Compound & Case & Method & Remark & Result \\
\hline
amorphous carbon-doped silicon oxide (SiCOH) with a methyl/Si molar ratio of two thirds (represented by Si$_{27}$C$_{18}$O$_{45}$H$_{54}$) & one CO molecule, one amorphous cell, at the diffusion path's bottleneck, nearest atom 1.86 Å from its center in the gas-free matrix, minimum penetrant–matrix distance O–H 2.24 Å & rev-vdW-DF2 on r²SCAN+rVV10 geometries & not checked against measurements; the glass is a bond-switching model & bottleneck energy of the easiest permeation path through the glass, relative to the permeant in vacuum 0.55 eV; diffusion barrier (highest point on the lowest-barrier path through the glass, relative to the lowest-energy site) 0.71 eV \\
amorphous SiO2 of ordinary density, built by bond switching & one Ar atom, at one cell's bottleneck, in a ring of 12 Si and 12 O atoms, centred 2.53 Å from the nearest atom of the undisturbed glass, closest contact Ar to O 2.74 Å & PBE0-D3(BJ) on r²SCAN+rVV10 geometries & the same calculation in r2SCAN+rVV10 missed its lab check on average over such films; the glass is a bond-switching model & bottleneck energy of the easiest permeation path through the glass, relative to the permeant in vacuum 0.43 eV; diffusion barrier (highest point on the lowest-barrier path through the glass, relative to the lowest-energy site) 0.67 eV \\
amorphous fluorinated silicon oxide (SiOF) with 7 at.% fluorine (simulation cell Si$_{36}$F$_{8}$O$_{68}$) & one H2 molecule, at one supercell's bottleneck, ringed by 7 Si and 7 O atoms and centred 2.06 Å from the nearest atom of the empty host, with a closest H–O contact of 2.37 Å & r²SCAN+rVV10 & not checked against measurements; the glass is a bond-switching model & bottleneck energy of the easiest permeation path through the glass, relative to the permeant in vacuum 0.23 eV; diffusion barrier (highest point on the lowest-barrier path through the glass, relative to the lowest-energy site) 0.36 eV; ΔE$_{ZPE}$ for the barrier to permeation 0.10 eV \\
amorphous-phase Si$_{4}$O$_{5}$N$_{2}$ & one CO molecule, passing through a ring of 6 Si, 3 N and 3 O at one cell's bottleneck, centered 2.05 Å from the nearest atom of the glass before gas insertion, closest approach O to O 2.47 Å & rev-vdW-DF2 on r²SCAN+rVV10 geometries & not checked against measurements; a learned potential made the glass; for the intact gas, which may also react with the glass & bottleneck energy of the easiest permeation path through the glass, relative to the permeant in vacuum 1.39 eV; diffusion barrier (highest point on the lowest-barrier path through the glass, relative to the lowest-energy site) 1.69 eV \\
amorphous SiC:H dielectric whose H atomic fraction is 42% (represented by Si$_{40}$C$_{44}$H$_{60}$) & one CO molecule & r²SCAN+rVV10 & not checked against measurements; the glass is a bond-switching model; for the intact gas, which may also react with the glass; in some cells a lower path may be missing & permeation energy barrier ΔE$_{perm}$ (top of the easiest pathway through the glass, with the free gas as zero), median value for 5 cells 1.73 eV; permeation activation energy E$_{P}$ including zero-point energy (highest point of the easiest path across the glass, gas-phase reference, 5-cell median) 1.79 eV; migration barrier from the lowest-energy site to the highest saddle point on the most favorable path through the glass, median across 5 simulation cells 1.63 eV; diffusion activation barrier E$_{D}$ with zero-point vibrational energy (deepest well to the highest point on the easiest path through the amorphous matrix, median for 5 cells) 1.63 eV \\
BPSG (Si$_{28}$B$_{6}$P$_{4}$O$_{75}$ model, Si:B:P = 14:3:2) & one Ar atom, at the limiting constriction of one cell, ringed by 7 Si, 1 B, 3 P and 11 O atoms, centre 2.36 Å from the nearest atom of the unperturbed matrix, nearest contact Ar–O at 2.69 Å & rev-vdW-DF2 on r²SCAN+rVV10 geometries & not checked against measurements; the glass is a bond-switching model & bottleneck energy of the easiest permeation path through the glass, relative to the permeant in vacuum 0.81 eV; diffusion barrier (highest point on the lowest-barrier path through the glass, relative to the lowest-energy site) 1.00 eV \\
phosphorus-doped oxide (PSG) with 1 P per 8 Si (Si$_{32}$P$_{4}$O$_{74}$ cell) & one He atom, at one supercell's bottleneck, ringed by 6 Si and 6 O atoms and centred 2.11 Å from the nearest atom of the empty host, with a closest He–O contact of 2.29 Å & PBE0-D3(BJ) on r²SCAN+rVV10 geometries & not checked against measurements; the glass is a bond-switching model & bottleneck energy of the easiest permeation path through the glass, relative to the permeant in vacuum 0.28 eV; diffusion barrier (highest point on the lowest-barrier path through the glass, relative to the lowest-energy site) 0.34 eV \\
a-SiOCN (11 at.% H, Si$_{40}$O$_{40}$N$_{18}$C$_{10}$H$_{14}$ supercell) & one H2 molecule, at the limiting constriction of one cell, ringed by 8 Si, 2 C, 1 N and 5 O atoms, centre 2.1 Å from the nearest atom of the unperturbed matrix, nearest contact H–O at 2.16 Å & r²SCAN+rVV10 & not checked against measurements; the glass is a bond-switching model & bottleneck energy of the easiest permeation path through the glass, relative to the permeant in vacuum 0.34 eV; diffusion barrier (highest point on the lowest-barrier path through the glass, relative to the lowest-energy site) 0.48 eV; ΔE$_{ZPE}$ for the barrier to permeation 0.10 eV \\
CH$_{2}$-bridged OSG (SiCOH) with CH$_{2}$ at 25% of the bridging sites (modeled as Si$_{32}$C$_{16}$O$_{48}$H$_{32}$) & one HF molecule, in the ring of 7 Si, 1 C and 6 O forming one cell's limiting constriction, whose centre lies 2 Å from the nearest atom of the undistorted network, shortest contact 1.45 Å for H···O & r²SCAN+rVV10 & not checked against measurements; the glass is a bond-switching model & bottleneck energy of the easiest permeation path through the glass, relative to the permeant in vacuum 0.19 eV; diffusion barrier (highest point on the lowest-barrier path through the glass, relative to the lowest-energy site) 0.77 eV; ΔE$_{ZPE}$ for the barrier to permeation 0.09 eV \\